DFT results

ZrSnSe4 (zirconium tin selenide), two-dimensional structure, uniaxial Δa/a0 = +1% at fixed transverse dimensions, with a the shortest lattice vector by PET-OMAD-S (machine-learned potential) => E(ε) − E(0) 0.758 meV per atom, uniaxial stress as force per unit width (positive for tension) 0.574 N/m
KLaNbRuO6 [F-43m], -1.5% uniaxial strain along [111] by SevenNet-l3i5 (machine-learned potential) => E(ε) − E(0) -1.357 meV per atom, applied uniaxial stress (σ > 0 for tension) -2.835 GPa
GeSi5C6 [P3m1], -4.5% biaxial strain in the (0001) plane, other dimensions held by DFT (PBEsol) => E(ε) − E(0) 88.56 meV per atom, mean in-plane stress (negative in compression) -32.39 GPa
TiMo [Cmmm], +3% uniaxial strain along [001] by DFT (PBE) (remark: doubtful) => E(ε) − E(0) 6.780 meV per atom
KCaCO3F [P-6m2], -3.6% biaxial strain in the (0001) plane, other dimensions held by PET-OMat-S (machine-learned potential) => E(ε) − E(0) 17.45 meV per atom, mean in-plane stress (negative in compression) -5.794 GPa
TiGe2O6 [C2, #5], biaxially strained by -3% in the (010) plane, cell otherwise fixed by DFT (PBE) => E(ε) − E(0) 6.977 meV per atom, mean in-plane stress (negative in compression) -2.058 GPa
Rb2KAsF6 [Fm-3m, #225], +2.25% shear, axes [001] and [110] by DFT (PBEsol) => E(ε) − E(0) 0.106 meV per atom, σ_shear 0.067 GPa
TaNbV2N4 (tantalum niobium vanadium nitride) [Pmm2, #25], (001)-plane biaxial strain: +1% by DFT (PBE) => E(ε) − E(0) 4.393 meV per atom, mean in-plane stress (negative in compression) 7.123 GPa